Simulation summary

| formula | space group | case | functional | result |
|---|---|---|---|---|
| AuCuLi₈ | I4₁/a | - | DFT-HSE06 | near-Fermi-level density of states (DOS, window half-width ≈ 0.4 eV) 0.318 states/eV per atom |
| FeGaV₂ | Ama2 | (110)-oriented surface, 3.7-Å-thick slab | DFT-PBEsol | computed energy gap 0.00 eV |
| AuCu₃Li₁₆ | I4/m | - | MACE-MPA-0 (machine-learned potential) | second-order elastic constant C44 19.15 GPa; highest Γ-point phonon frequency of the simulation cell 376.5 1/cm; E_mix (ref. AuLi₄ and CuLi₄, both I4/m) 0.026 meV atom⁻¹; Poisson's ratio (Hill) 0.329; polycrystalline P-wave velocity 3.744 km s⁻¹; transverse sound velocity v_t of the polycrystalline aggregate 1.889 km s⁻¹ |
| AsNb | I4₁md | Mn_As, 1 in every 18 substituted | DFT-r2SCAN | lattice parameter a 3.463 angstrom; lattice constant c 11.77 angstrom; avg. dopant–NN distance (6 neighbors) 2.686 angstrom; per-atom volume change ΔV/V_0 0.337 % |